Computed values

* Hf4C3N(110) in No. 123, 6.9 Å thick film: rev-vdW-DF2 (remark: doubtful: it includes the strain energy of another functional's geometry) surface energy 2.19 J/m2
* BaLa2O4 in Cmcm, P substituting for O (next to 2 Ba and 2 La), 6.25% P: HISS calculated gap between filled and empty levels 1.695 eV, net spin moment of the cell 1 μB, largest spin moment on one atom 0.627 μB
* RhPt2Zn3 in P4/mmm, (101) surface, 11.4 Å film: vdW-DF3-opt2 work function 4.90 eV
* Te4Bi3AsCl4 in No. 8: r2SCAN+D3(BJ) energy of formation -0.63 eV/atom
* V8Ru intermetallic in No. 139, (110)-oriented surface, 18.8 Å thick film: HSE calculated band gap 0.00 eV
* Co2ZrGe2 (cobalt zirconium germanide) in No. 139, (100)-oriented surface, 7.5 Å thick film: r²SCAN work function 4.48 eV
* Ca2AlGeP in No. 2: Hartree-Fock calculated widest gap near the Fermi level 5.045 eV, calculated gap between filled and empty levels 5.045 eV
* La2AlSi (lanthanum aluminum silicide) in No. 26, (010)-oriented surface, 12.1 Å thick film: HSE density of states within about 0.2 eV of the Fermi level 0.823 states/eV per atom
* YRh2PdGa4 intermetallic in No. 166, (11-20)-oriented surface, 10.5 Å thick film: WC work function 4.25 eV
* Ca2RhPt3 intermetallic in No. 166: r2SCAN+D3(BJ)-ATM density of states within about 0.4 eV of the Fermi level 0.480 states/eV per atom
* NaO2Cl in C2/c, (001) surface, 11.4 Å film: GGA-PBEsol electron affinity 2.54 eV
* Li4CuNBr2 in Immm, (100) surface, 5.5 Å film: GGA-PBEsol surface energy 0.86 J/m2
* VCo2NiSi5 in P3m1, (11-20) surface, 3.8 Å film: vdW-DF-C09 density of states within about 0.2 eV of the Fermi level 0.675 states/eV per atom
* MnPd6In intermetallic in No. 123: r2SCAN+rVV10 density of states within about 0.4 eV of the Fermi level 0.731 states/eV per atom, spin polarisation near the Fermi level -7.64 %, largest spin moment on one atom 4.202 μB
* Ba2AuCu intermetallic in No. 38, (010)-oriented surface, 9.1 Å thick film: HISS work function 2.67 eV
* MgZnLa2Sn2 intermetallic in No. 71: GGA-PBEsol (remark: doubtful: it relaxed to a cell whose proportions differ from the given one's by over 8%) volume 26.5 Å³/atom
* NaLa2C3O9F in No. 187, boron incorporated on the carbon sublattice (BC) (site 1 of 2), 1/9 substitution: r²SCAN net spin moment of the cell 1 μB, largest spin moment on one atom 0.202 μB
* Zr2Ti2N3 (zirconium titanium nitride) in No. 12, (001)-oriented surface, 15.3 Å thick film: r²SCAN density of states within about 0.2 eV of the Fermi level 0.541 states/eV per atom
* InSiO3 in P-31m: HSE energy of formation -2.25 eV/atom
* Cu2RhSe4 (copper rhodium selenide) in No. 10: BEEF-vdW density of states within about 0.4 eV of the Fermi level 0.437 states/eV per atom
* Sr3InO (strontium indium oxide) in No. 221, tin incorporated on the indium sublattice (SnIn), 1/7 substitution: GGA-PBEsol substitution energy -1.16 eV
* K3H2GeNO3 in No. 2, bismuth incorporated on the germanium sublattice (BiGe), 1/4 substitution: r²SCAN net spin moment of the cell 1 μB, largest spin moment on one atom 0.242 μB
* YInV2O8 (yttrium indium vanadium oxide) in No. 119, (100)-oriented surface, 10.5 Å thick film: r2SCAN+D3(BJ)-ATM surface energy 0.72 J/m2
* In3SbS6 in No. 11: r²SCAN hole mass (harmonic mean over directions) 2.645 m_e
* zinc silicate (Zn2SiO4) in No. 122, arsenic incorporated on the zinc sublattice (AsZn), 1/8 substitution: SevenNet-l3i5 (machine-learned potential) substitution energy 3.23 eV
* Ca3VN3 (calcium vanadium nitride) in No. 63, titanium incorporated on the vanadium sublattice (Ti(V)), 1/4 substitution: HISS calculated widest gap near the Fermi level 1.807 eV, calculated gap between filled and empty levels 1.807 eV, net spin moment of the cell 1 μB, largest spin moment on one atom 0.402 μB
* Nb3Rh7 intermetallic in No. 12, (100)-oriented surface, 6.9 Å thick film: GGA-PBEsol density of states within about 0.2 eV of the Fermi level 0.769 states/eV per atom
* In2BiSb (indium bismuth antimonide) in No. 99: GGA-PBEsol density 8.191 g/cm³, mean distance to the nearest neighbour 3.045 Å, mean distance from Bi to its 4 nearest neighbours 3.087 Å, mean distance from Sb to its 4 nearest neighbours 3.031 Å
* ZrInSn intermetallic in No. 63, (001)-oriented surface, 4.2 Å thick film: HSEsol (remark: doubtful) density of states within about 0.2 eV of the Fermi level 0.213 states/eV per atom
* NaIrS2 (sodium iridium sulfide) in No. 164, (10-10)-oriented surface, 9.4 Å thick film: HSEsol calculated band gap 0.82 eV
* MgSiPAs in No. 24, tellurium incorporated on the arsenic sublattice (TeAs), 1/10 substitution: GGA-PBEsol substitution energy 1.00 eV
* SnGeSe2 in No. 8: r²SCAN lattice constant a 7.038 Å, lattice constant b 4.063 Å, lattice constant c 28.97 Å